Within r²SCAN+D3(BJ), a silicon substitutional on germanium (next to 4 Ce, 1 Ge, 2 Lu and 2 Mg) in MgCeLuGe2 in Cmmm, No. 65 (doped with 25% silicon) is found to have a N(E) within ~0.4 eV of E$_{F}$ of 0.751 states/eV per atom, a spin polarization around the Fermi energy of 57.38 %, a net magnetic moment of the simulation cell (spin only) of 1.563 Bohr magnetons and a highest spin magnetic moment among all atomic sites of 0.740 Bohr magnetons.